Calculated properties

Q: What does HSE06 on r2SCAN geometries give for an O atom (neighbours Ga at 1.85 Å (which has 4 O), Zn at 2.05 Å (4 O), Zn at 2.13 Å (5 O), In at 2.15 Å (5 O); 3.01 Å from the defect) at an O vacancy (charge 0; the missing O was bonded to 1 In, 1 Ga and 1 Zn; nearest metals Ga at 1.8 Å, In at 2.1 Å, Zn at 2.4 Å, Ga at 2.8 Å and Ga at 3.2 Å) in InGaZnO<sub>4</sub> with an amorphous structure (remark: such values missed their lab check; a learned potential made the glass; it may ionize in a larger cell)?
A: The quadrupole coupling C_Q of ¹⁷O is -3.12 MHz and the field-gradient asymmetry η is 0.23.